Simulation summary

Crystal, Functional, Work of separation (WoS) [J/m^2], Minimum atom–atom distance between film and substrate [Å], Junction contact potential [eV]
fluorite-type nickel disilicide (111) on top of trigonal Sb2Te(0001), r2SCAN+rVV10, 0.67, 2.67, 0.32